At the HSEsol level, gallium on the zinc site complexed with lithium substituting for zinc (Ga_Zn–Li_Zn) in ZnGaInO4 (P2/m, #10) (cation-ordered cell, minimum-energy defect configuration for every charge state) (remark: the supercell may bias an open shell's anisotropy; not checked against measurements) shows a slope of the formation energy with tensile biaxial strain in the (001) plane (charge +1, Fermi level at the valence band top) of 115 meV/% and a slope of the formation energy with tensile strain under uniaxial stress along [100] (charge +1, Fermi level at the valence band top) of 20 meV/%.
At the DD-r2SCAN level, arsenic substituting for aluminum (As_Al) in alpha-Al2O3 (lowest-energy configuration for each charge state) (remark: the supercell may bias an open shell's anisotropy; not checked against measurements) shows a slope of the formation energy with tensile biaxial strain in the (001) plane (charge -1, Fermi level at the valence band top) of -511 meV/% and a slope of the formation energy with tensile strain under uniaxial stress along [100] (charge -1, Fermi level at the valence band top) of -180 meV/%.
At the hybrid DFT (HSE06) level, titanium substituting for hafnium complexed with a hydrogen interstitial defect (Ti_Hf–H_i) in monoclinic HfO2 (lowest-energy configuration for each charge state) (remark: the pair may not be bound; the supercell may bias an open shell's anisotropy; not checked against measurements) shows a slope of the formation energy with tensile biaxial strain in the (001) plane (charge -2, Fermi level at the valence band top) of -93 meV/% and a slope of the formation energy with tensile strain under uniaxial stress along [100] (charge -2, Fermi level at the valence band top) of -104 meV/%.